Compound, System, Theory, Remark, Broken backbonds per supercell
"hydroxylated anatase TiO2(001), with 4.7 terminal OH per nm², after replacing 1.6 OH per nm² by Cl", 1.28 nm² cell, r²SCAN+rVV10, -, 0.0
"originally adsorbate-free bixbyite Y2O3(111) following oxygen-to-chlorine exchange (3.1 O removed per nm², 2 Cl added per O removed)", A = 1.94 nm² per surface cell, r²SCAN+rVV10, "a rebuilt layer, which a real surface needn't reach", 2
Ru(0001) precovered with 1/4 ML O in hcp hollow sites (2×2) after adsorption of 15.9 Cl atoms per nm², A = 1.01 nm² per surface cell, r²SCAN+rVV10, "a rebuilt layer, which a real surface needn't reach", 30
"Cl/NiSi(010) (coverage 0.9 atoms nm⁻², clean starting surface, Pnma cell with b shortest)", A = 1.13 nm² per surface cell, r²SCAN+rVV10, the starting surface has a lower form, 0.0
initially unpassivated aluminum (110) surface with chlorine adsorbed to an areal density of 6.7 atoms/nm², A = 0.90 nm² per surface cell, r²SCAN+rVV10, -, 0.0
initially unpassivated copper (110) surface with sulfur adsorbed to an areal density of 5.6 atoms/nm², A = 0.72 nm² per surface cell, r²SCAN+rVV10, -, 0.0
"molybdenum (110) surface with a half-monolayer (2×1) oxygen overlayer in threefold hollow sites, after adsorption of 10.7 chlorine atoms per square nanometer", A = 1.12 nm² per surface cell, r²SCAN+rVV10, "a rebuilt layer, which a real surface needn't reach", 10
"initially bare monoclinic ZrO2(-111), after adsorbing 1.5 HBr per nm²", 1.33 nm² cell, r²SCAN+rVV10, -, 0.0
"fully dehydroxylated, siloxane-bridged α-quartz SiO2(0001) following uptake of 4.9 HCl/nm² on the clean surface", A = 1.44 nm² per surface cell, r²SCAN+rVV10, "a rebuilt layer, which a real surface needn't reach", 14
"initially bare RuAl(110), after adsorbing 4.0 H per nm²", 1.00 nm² cell, r²SCAN+rVV10, r2SCAN+rVV10's magnetism here may be an artefact, 0.0
initially clean Si(100)-p(2×2) with buckled dimers after adsorption of 5.1 HF molecules per nm², A = 1.18 nm² per surface cell, r²SCAN+rVV10, "a rebuilt layer, which a real surface needn't reach", 2
"initially bare bixbyite In2O3(111), after adsorbing 1.7 HBr per nm²", 1.78 nm² cell, r²SCAN+rVV10, -, 0.0
rearranged configuration of the OH-covered amorphous InGaZnO4 surface after exchange of 5.2 OH groups per nm² for F, A = 1.16 nm² per surface cell, r²SCAN+rVV10, one patch of a glass that a learned potential made, 0.0
F-containing a-HfO2 after O → 2 F exchange at 2.5 O/nm² (rearranged structure), A = 1.20 nm² per surface cell, r²SCAN+rVV10, "a rebuilt layer, which a real surface needn't reach; one patch of a glass that a learned potential made; the slab may be too thin", 5
"AlN(10-10), with one OH on each top Al and one H on each top N, after adsorbing 2.2 HF per nm²", A = 0.93 nm² per surface cell, r²SCAN+rVV10, "a rebuilt layer, which a real surface needn't reach; the starting surface has a lower form", 5
"hydroxylated α-Al2O3(0001) with 15.3 bridging OH/nm², after adsorption of 0.7 HF/nm²", A = 1.37 nm² per surface cell, r²SCAN+rVV10, "a rebuilt layer, which a real surface needn't reach", 2